1. Si(111) with one chemisorbed chlorine atom on every atop site, recoil ejection of SiCl from the surface, kick 50° from the outward normal at a random open azimuth to the group SiCl as a whole, which has 3 Si-Si bonds to the surface and whose Si lies 2.06 Å below the highest atom, 1.15 nm² cell at 0 K: RPBE on r²SCAN geometries (remark: the same calculation in r2SCAN missed its lab check on differences between elements' cohesive energies) frozen-geometry removal energy E$_{rem}$ of neutral SiCl 5.08 eV